First-principles data

We ran optB88-vdW//rev-vdW-DF2 on the reaction SiBrI2* → SiBrI* + I* on Si-terminated Mo5Si3(110) (remark: the same calculation in rev-vdW-DF2 missed its lab check; the saddle is mainly another motion than the bond's breaking; further bonds break past the saddle) and found that its intrinsic activation energy of the surface step, from the adsorbed reactant is 0.12 eV.

We ran HSE06 on r²SCAN geometries on SnO2 in P42/mnm (rutile-type structure, in tension along [001], other stresses relaxed) (remark: the same calculation in r2SCAN missed its lab check; in r2SCAN an instability sets in before the peak) and found that its ideal tensile strength (ITS) estimate at the critical strain from r2SCAN is 36.6 GPa.

We ran LAK on r²SCAN geometries on an O atom (bonded to 1 In, 1 Ga and 1 Zn; 3.35 Å from the defect) at interstitial H (charge -1; as H on metal; nearest metals Ga at 1.8 Å, In at 1.9 Å, Ga at 3.1 Å, Ga at 3.3 Å and Ga at 3.3 Å) in amorphous In-Ga-Zn oxide (In:Ga:Zn = 1:3:2) (remark: such values missed their lab check; a learned potential made the glass; usually not the lowest form at this charge; includes a lasting rearrangement of the glass) and found that its ¹⁷O QCC (C_Q) is 4.63 MHz.

When Ni diffusion by exchange with a vacancy in Al1 Ir1 in Pm-3m, cubic (on Ir's site, paired with a vacancy of Ir) is calculated with optB86b-vdW on r²SCAN geometries (remark: the same calculation in r2SCAN missed its lab check; may not be converged with the cell's size; an upper bound), the activation energy of diffusion at a fixed vacancy concentration is 4.29 eV.

When the aqueous conversion of [Pb(C3H4N2)2(H2O)4]²⁺ (distorted pentagonal pyramidal, singlet, ligand bound by 2 ring N, protonated at ring N ×2) to [Pb(C3H4N2)2(H2O)2]²⁺ (seesaw, singlet, ligand bound by 2 ring N, protonated at ring N ×2) (balanced by liquid water; ligand, in any protonation state: pyrazole) is calculated with LC-ωPBE-D3(BJ)/SMD//B3LYP-D4 with no outer waters (remark: not checked against measurements), the standard Gibbs energy change (ΔG°, 25 °C) is -19.6 kJ/mol.

When (001) cleavage with Si replacing Mo atoms at the fracture plane in molybdenum disilicide in I4/mmm, tetragonal (C11b structure, 2.44 Si per nm² or 1 per 4 primitive cells of the plane, neutral cell, cut between atomic planes 1.33 Å apart, with Si outermost on both sides) is calculated with r²SCAN+rVV10 on r²SCAN geometries (remark: not checked against measurements), the change in relaxed work of separation per Si atom (bulk-to-surface segregation energy, negative if embrittling) is -2.95 eV, the relative change in relaxed cleavage energy compared with the pristine crystal is -21.0 % and the energy per unit cross-sectional area to cleave into two relaxed surfaces is 4.32 J/m².

We ran r²SCAN+rVV10 on the reaction S-S + HBr → S-Br + H-S of one molecule with one S-S bond in a-GeS2 (at one 2.06 Å bond picked for a low product, with the attacked S bonded to 1 S and 1 Ge, and the leaving S to 1 S and 1 Ge at an angle of 114° to the bond, with the molecule beside it, before it reacts) (remark: a learned potential made the glass) and found that its Bader charge on the attacked S atom is -0.29 e, its QTAIM charge of the leaving S atom is -0.31 e, its Bader charge of the bromine from the molecule is -0.14 e and its atoms-in-molecules (AIM) net charge of the transferred hydrogen is 0.16 e.

When Rh incorporated on the Ge sublattice (Rh_{Ge}) in ordered GeSe0.25S0.75 in P-1, triclinic (an ordered alloy, on the 2i site with 2 S + 1 Se neighbours at a mean 2.48 Å) is calculated with r²SCAN+rVV10 (remark: this charge state isn't settled), the distance between Rh and its nearest neighbor S in the -1 charge state is 2.32 angstrom and the Rh dopant offset from the lattice site at q = -1 is 0.90 angstrom.